* KTaN2 (#33): r2SCAN meta-GGA crystallographic density Dx 5.56 g cm⁻³, E_compound − E_competing phases -244 meV/atom, atomisation energy per atom 5.72 eV per atom
* Sr2Cu2Ga (#71), (100) surface: r2SCAN meta-GGA work function 2.14 eV
* BiTe2 (#12): r²SCAN+D4 magnetic moment per atom 0.00 μB per atom
* IrSiTe3 (#162): r²SCAN+rVV10 formation enthalpy -0.22 eV per atom
* Ac3Co2Ni4B6C3 (#139): DFT (PBEsol) formation enthalpy -0.33 eV per atom
* Sr6YPd17 (#160): r2SCAN meta-GGA B0 90 GPa
* ordered HfPtCuIn0.5Al0.5 (#115): r2SCAN meta-GGA magnetic moment per atom 0.00 μB per atom
* MnTa3S6 (#36): r²SCAN+rVV10 crystallographic density Dx 6.77 g cm⁻³, atomisation energy per atom 5.90 eV per atom, density of states at the Fermi level 0.329 per eV per atom
* MnU2N3 (#71): r2SCAN meta-GGA magnetic moment per atom 0.26 μB per atom
* KNa11Rh6F36 (#150): HSE06 hybrid DFT calculated band gap Eg 2.40 eV
* BaV4O10 (#12): r2SCAN meta-GGA shear elastic modulus 48 GPa, elastic modulus (E) 124 GPa
* arsenolite (As4O6) (Fd-3m), F on O's site: the study of a defect (r²SCAN+rVV10, against HSE06's band edges) defect formation energy E_f (EF at midgap, most favorable chemical potentials) 0.79 eV
* B15PN16 (#160): HSE06+D3 crystallographic density Dx 2.27 g cm⁻³, E_compound − E_competing phases 73 meV/atom
* Zr2MoO7 (P21/c): r2SCAN meta-GGA crystallographic density Dx 5.41 g cm⁻³, E_compound − E_competing phases 69 meV/atom, atomisation energy per atom 6.70 eV per atom
* Li3Zn4In2AlS10 (#1), (100) surface: r²SCAN+rVV10 (remark: may be polar) surface energy 0.77 J m⁻²
* Ti2PSe2 (R-3m), (0001) surface: r2SCAN meta-GGA surface energy 0.05 J m⁻²